DFT results

* baddeleyite-type HfO₂, pair made of Ca substituting for Hf and S substituting for O (Ca_{Hf}–S_{O}), charge +1, spin 1/2, on the O site with 3 Hf at a mean 2.08 Å, about C1 symmetry, nucleus: O with 3 Hf at 2.07 to 2.27 Å and 1 Ca at 2.33 Å, 3.27 Å from the atom with the most spin: HSE06 hybrid DFT (remark: this charge is never the stable one) isotropic part of the ¹⁷O hyperfine tensor -3.38 MHz, A_dip(¹⁷O) (A∥ = A_iso + 2A_dip) -2.32 MHz, quadrupolar coupling constant χ of oxygen-17 1.75 MHz, EFG asymmetry parameter η 0.14, Voronoi spin population of the atom 0.016 electrons, p contribution to the site's PAW-sphere spin magnetisation 0.011 electrons